With DFT-r2SCAN, we obtain for the (110) surface of CuInTe2 in I-42d (4.5 Å film) a surface energy σ of 0.31 J m-2.
Calculations on neutral antisite silicon on the titanium sublattice (Si_Ti) in ordered Hf₀.₅Ti₀.₅Si₂ in Amm2 (vs. pure elements, 30 atoms/cell) with DFT-PBEsol yield an energy of formation of 4.12 eV.